Compound & Symmetry & Case & Functional & Remark & K$_0$ [GPa] & observed \\
\hline
Ti & Fm-3m & - & r2SCAN & - & 111 & Ti (phase not stated): bulk modulus 109 GPa (120 K) \\
ScLiSe$_2$ & P3m1 & - & r2SCAN & - & 46 & - \\
WTiCdO$_6$ & P-31c & - & PBEsol & - & 131 & - \\
Nb$_2$CaKO$_6$ & Cmmm & - & SevenNet-0 (machine-learned potential) & - & 153 & - \\
ErZrCo2 & Fm-3m & - & PBEsol & - & 121 & - \\
CsRbCa2As2 & P4mm & - & PET-OMat-S (machine-learned potential) & - & 20 & - \\
ScYTe & P4/nmm & - & SG4 & - & 75 & - \\
BiInHg$_2$Sr & C2/m & - & MACE-MPA-0 (machine-learned potential) & - & 32 & - \\
Li2CdSi & Fm-3m & - & r2SCAN & - & 45 & - \\
PtNi$_3$Ta$_8$ & Ibam & - & EAM (force field) & - & 170 & - \\
TiNb15 & Pm-3m & - & PET-OMAD-S (machine-learned potential) & - & 143 & - \\
FeRe$_5$ & Cmmm & using the Mn$_5$Fe cell parameters & r2SCAN & doubtful: a control may not isolate what it is meant to, or may not be quite as described & 514 & - \\